Calculated properties

PET-OMat-S+D3(BJ) (machine-learned potential) predicts that a Cl atom occupying an I lattice site (site 2 of 5) in cadmium diiodide (space group P-3m1, trigonal) (on 1 of 30 sublattice sites) has a substitution energy of -0.62 eV.

SevenNet-0 (machine-learned potential) gives a Ga atom occupying an Al lattice site in Al1 Co3 Nb1 Ni3 (space group Amm2, orthorhombic) (on 1 of 4 sublattice sites) a substitution energy of 0.66 eV.

HSE06 hybrid DFT predicts that Cs substituting for K (8-fold site) in K3ZnF6 (space group I4/m) (1 in 9) has a substitution energy of 0.14 eV.

DFT (PBEsol) gives a Sb atom occupying a Ti lattice site in γ-titanium monoaluminide (space group P4/mmm, tetragonal) (on 1 of 16 sublattice sites) a substitution energy of 0.88 eV.

TM gives an As atom occupying an O lattice site (next to 1 Sn) in Ruddlesden-Popper dibarium stannate (on 1 of 20 sublattice sites) (remark: doubtful: it includes the strain energy of another functional's geometry) a substitution energy of 6.01 eV.

r2SCAN+D3(BJ)-ATM gives a Si atom occupying a B lattice site in B2 O6 Sr3 (space group R-3c, rhombohedral) (on 1 of 8 sublattice sites) a substitution energy of 2.10 eV.

r2SCAN meta-GGA predicts that a Pd atom occupying a Ta lattice site in tantalum tetratelluride (space group C2/c, monoclinic) (on 1 of 6 sublattice sites) (remark: doubtful) has a substitution energy of 1.53 eV.

LAK predicts that a Ta atom occupying a Nb lattice site in Nb1 Ni4 Rh1 (space group F-43m, cubic) (on 1 of 4 sublattice sites) (remark: doubtful: it includes the strain energy of another functional's geometry) has a substitution energy of -0.19 eV.

MACE-MPA-0 (machine-learned potential) predicts that a Li atom occupying an Ag lattice site in chalcopyrite silver aluminium diselenide (space group I-42d, tetragonal) (on 1 of 8 sublattice sites) has a substitution energy of -1.85 eV.

HSE06 hybrid DFT gives a La atom occupying an Y lattice site in Al2 Au8 Y1 (space group C2/m, monoclinic) (on 1 of 4 sublattice sites) a substitution energy of 0.15 eV.

optPBE-vdW predicts that a Cl atom occupying a S lattice site in manganous sulfide (space group Cmc2_1, orthorhombic) (on 1 of 16 sublattice sites) (remark: doubtful: it includes the strain energy of another functional's geometry) has a substitution energy of 0.89 eV.

r2SCAN+rVV10 gives a Zn atom occupying an Ag lattice site in wurtz-stannite Ag2CdSiS4 (on 1 of 8 sublattice sites) a substitution energy of 0.56 eV.

SevenNet-0 (machine-learned potential) gives a Li atom occupying an Al lattice site in Al1 Co2 Ta1 (space group Fm-3m, cubic) (on 1 of 8 sublattice sites) a substitution energy of 1.34 eV.

r2SCAN meta-GGA predicts that Nb substituting for Cu in CuBC4N4 (space group P-43m) (1 in 4) (remark: doubtful: two programs disagree under PBEsol) has a substitution energy of 1.22 eV.

r2SCAN meta-GGA predicts that a Hg atom occupying a Zn lattice site in stannite-type CuZn2InS4 (on 1 of 8 sublattice sites) has a substitution energy of 1.61 eV.

r2SCAN meta-GGA gives a Lu atom occupying a Pt lattice site in NiAs-type PtSn (on 1 of 16 sublattice sites) (remark: doubtful) a substitution energy of 1.25 eV.

PET-OMat-S (machine-learned potential) predicts that a Be atom occupying an Ir lattice site in rutile-type iridium(IV) oxide (on 1 of 8 sublattice sites) has a substitution energy of -2.43 eV.

optB88-vdW gives an As atom occupying a Te lattice site (site 1 of 7) in Hg1 Te7 Zn6 (space group P1, triclinic) (on 1 of 14 sublattice sites) (remark: doubtful: it includes the strain energy of another functional's geometry) a substitution energy of 0.85 eV.

DFT (PBEsol) gives an Y atom occupying an In lattice site in B2 PdIn (on 1 of 16 sublattice sites) a substitution energy of -1.11 eV.

r2SCAN meta-GGA predicts that a P atom occupying a Si lattice site (site 6 of 6) in Ge4 Si3 (space group Imm2, orthorhombic) (on 1 of 12 sublattice sites) has a substitution energy of 0.62 eV.

r2SCAN meta-GGA gives a Sb atom occupying an Ag lattice site in Ag1 Rh1 Te4 (space group P2/m, monoclinic) (on 1 of 4 sublattice sites) a substitution energy of 0.14 eV.

r2SCAN+SOC gives a Hf atom occupying a Zr lattice site (8-fold site) in Pb3 Zr5 (space group P6_3/mcm, hexagonal) (on 1 of 20 sublattice sites) (remark: doubtful: it includes the strain energy of another functional's geometry) a substitution energy of 0.38 eV.

r2SCAN+rVV10 gives a Zn atom occupying an Ag lattice site (8-fold site) in Ag4 Cu1 Mg5 (space group P4/mmm, tetragonal) (on 1 of 16 sublattice sites) (remark: doubtful: it includes the strain energy of another functional's geometry) a substitution energy of 0.23 eV.

MACE-MPA-0 (machine-learned potential) predicts that P substituting for C (next to 3 Ti and 3 W) in Zr2WTi2C5 (space group R3m) (1 in 20) has a substitution energy of 0.05 eV.